Computed values

- Fm-3m ThO2(111) on Fm-3m BaSe(100): r2SCAN+rVV10 with HSE06 band edges VBO (film relative to the substrate) -2.10 eV, CBO (film relative to the substrate) 1.27 eV
- P4_2/mnm SnO2(100) covered by P2_12_12_1 Rb2S5(001), fit 2: r2SCAN+rVV10 with HSE06 band edges VBO (film relative to the substrate) 2.47 eV, CBO (film relative to the substrate) 2.37 eV
- F-43m GaSb(110) on P42/nmc HfO2(100), fit 3: r2SCAN+rVV10 with HSE06 band edges VBO (film relative to the substrate) 3.93 eV, CBO (film relative to the substrate) -1.76 eV
- Fm-3m CrN(100) on F-43m CdS(100): r2SCAN+rVV10 with HSE06 band edges VBO (film relative to the substrate) 1.24 eV, CBO (film relative to the substrate) 0.753 eV
- Pnnm FeP2(001) on Cmcm Ta3N5(001), fit 3: r2SCAN+rVV10 with HSE06 band edges VBO (film relative to the substrate) 0.799 eV, CBO (film relative to the substrate) 0.179 eV
- R-3m CuAlO2(01-12) on Pm-3m SrTiO3(110): r2SCAN+rVV10 with HSE06 band edges VBO (film relative to the substrate) 1.97 eV, CBO (film relative to the substrate) 2.13 eV
- Fd-3m Si(111) covered by C2/c BiVO4(110): r2SCAN+rVV10 with HSE06 band edges VBO (film relative to the substrate) -2.31 eV, CBO (film relative to the substrate) -0.285 eV
- Pa-3 RuS2(100) covered by I4_1/a SrWO4(001): r2SCAN+rVV10 with HSE06 band edges VBO (film relative to the substrate) -2.90 eV, CBO (film relative to the substrate) 1.30 eV